r2SCAN meta-GGA predicts that Pd7Zr3 (C2/m) has a Zr 4d orbital occupancy per atom of 2.8, an EF-referenced center of mass of the occupied Zr 4d partial DOS of -3.23 eV, a Pd 4d orbital occupancy per atom of 9.2 and an EF-referenced center of mass of the occupied Pd 4d partial DOS of -3.80 eV.

r2SCAN meta-GGA gives Ba2GaGe3In4 (P-4m2) a Ge 4p orbital occupancy per atom of 3.0 and an EF-referenced center of mass of the occupied Ge 4p partial DOS of -3.07 eV.

r2SCAN+rVV10 predicts that BaBiLi3Sb2Sr2 (Amm2) has a Ba 5p orbital occupancy per atom of 6.0, a centre of gravity of the occupied Ba 5p states with respect to the top of the valence band of -13.35 eV, a Bi 6s orbital occupancy per atom of 1.8, a centre of gravity of the occupied Bi 6s states with respect to the top of the valence band of -9.92 eV, a Bi 6p orbital occupancy per atom of 4.8 and a centre of gravity of the occupied Bi 6p states with respect to the top of the valence band of -1.38 eV.

r2SCAN meta-GGA gives SbSnZr (Fddd) a Sb 5s orbital occupancy per atom of 1.6, an EF-referenced center of mass of the occupied Sb 5s partial DOS of -9.12 eV, a Sb 5p orbital occupancy per atom of 3.4 and an EF-referenced center of mass of the occupied Sb 5p partial DOS of -2.56 eV.